First-principles data

When Zr2Gd2O7 in C2/m, monoclinic is calculated with r2SCAN, the ΔE_hull is 117 meV atom⁻¹, the crystal binding energy relative to isolated atoms is 7.22 eV atom⁻¹ and the density ρ is 5.48 g/cm³.

We ran HSE06 + spin-orbit coupling on holes in NiPt2Se6 in C2/m and found that its Seebeck coefficient S at T = 300 K and doping concentration 1e+18 cm⁻³ is -102 μV K⁻¹, its Seebeck coefficient S at T = 300 K and doping concentration 1e+19 cm⁻³ is 197 μV K⁻¹, its Seebeck coefficient S at T = 300 K and doping concentration 1e+20 cm⁻³ is 133 μV K⁻¹ and its Seebeck coefficient S at T = 300 K and doping concentration 1e+21 cm⁻³ is 21 μV K⁻¹.

We ran HSE06 on GaCdNd in P-62m, hexagonal and found that its σ_a/τ (undoped, 300 K) is 26 ×10¹⁸ per Ω m s, its σ_a/τ (undoped, 600 K) is 27 ×10¹⁸ per Ω m s, its σ_a/τ (undoped, 900 K) is 29 ×10¹⁸ per Ω m s, its conductivity-to-relaxation-time ratio (undoped, c direction, 300 K) is 110 ×10¹⁸ per Ω m s, its conductivity-to-relaxation-time ratio (undoped, c direction, 600 K) is 100 ×10¹⁸ per Ω m s and its conductivity-to-relaxation-time ratio (undoped, c direction, 900 K) is 110 ×10¹⁸ per Ω m s.

We ran r2SCAN + spin-orbit coupling on conduction-band electrons in cubic vacancy-ordered double perovskite Rb2TeI6 and found that its Seebeck coefficient S at T = 600 K and doping concentration 1e+18 cm⁻³ is -541 μV K⁻¹, its Seebeck coefficient S at T = 600 K and doping concentration 1e+19 cm⁻³ is -344 μV K⁻¹, its Seebeck coefficient S at T = 600 K and doping concentration 1e+20 cm⁻³ is -162 μV K⁻¹ and its Seebeck coefficient S at T = 600 K and doping concentration 1e+21 cm⁻³ is -38 μV K⁻¹.

We ran r2SCAN+rVV10 on Ga2Ag2Te3Se in C2, monoclinic (absolute temperature 300 K) and found that its intragrain lattice thermal conductivity along a for a grain size of 100 nm is 0.76 W m⁻¹ K⁻¹, its intragrain lattice thermal conductivity along b for a grain size of 100 nm is 0.79 W m⁻¹ K⁻¹ and its grain-interior phonon thermal conductivity parallel to c at 100 nm grain size is 0.78 W m⁻¹ K⁻¹.

When Sn3La6O2 in I4/mmm, tetragonal is calculated with r2SCAN, the temperature coefficient of resistivity at 300 K is 0.36 % per K, the specific electrical resistance at 77 K is 16 μΩ cm, the electrical resistivity ρ at 300 K of a 8 nm wire oriented along the most favourable of the three axes is 82 μΩ cm, the current-weighted electron mean free path at 300 K is 4.8 nm, the Drude relaxation time at 300 K is 12 fs and the electronic thermal conductivity κ_e at 300 K estimated using the Wiedemann-Franz law is 8.6 W m⁻¹ K⁻¹.

When Al2CS in I-42d, tetragonal (absolute temperature 600 K) is calculated with r2SCAN, the cubic force at classical thermal amplitudes (% of harmonic) is 20, the % of heat-carrying phonon scattering from 4ph processes is 10 and the percentage of κ_lat carried by phonon coherences is 1.

When TiZr2Pb3O9 in Cm, monoclinic is calculated with r2SCAN, the rate of change of the top mode's frequency with pressure is 7.8 cm-1/GPa, the Gruneisen parameter of the highest phonon mode is 1.27, the lowest mode gamma of vibrations at 50 cm-1 or higher is -2.01 and the B_0 is 119 GPa.

We ran r2SCAN on Mg2BN2Cl in Pbca and found that its vib. free energy (50 K) is 83 meV atom⁻¹, its vib. free energy (100 K) is 82 meV atom⁻¹, its vib. free energy (200 K) is 73 meV atom⁻¹, its vib. free energy (298 K) is 56 meV atom⁻¹, its vib. free energy (600 K) is -27 meV atom⁻¹ and its vib. free energy (1000 K) is -190 meV atom⁻¹.

We ran r2SCAN on BaMnRhO6 in P312 (at 300 K) and found that its wavenumber below which modes carry 50% of the heat in a polycrystal with 100 nm grains is 81 cm-1 and its wavenumber below which modes carry 90% of the heat in a polycrystal with 100 nm grains is 289 cm-1.

When Ba2P2S6 in P2_1/c, monoclinic (absolute temperature 600 K) is calculated with r2SCAN+rVV10, the wavenumber below which modes carry 50% of the heat in a polycrystal with 100 nm grains is 32 cm-1 and the wavenumber below which modes carry 90% of the heat in a polycrystal with 100 nm grains is 77 cm-1.

We ran HSE06 + spin-orbit coupling on BaAs2 in Pc, monoclinic and found that its intrinsic S at T = 600 K (DOS scattering model) is -657 μV K⁻¹ and its intrinsic S at T = 900 K (DOS scattering model) is -432 μV K⁻¹.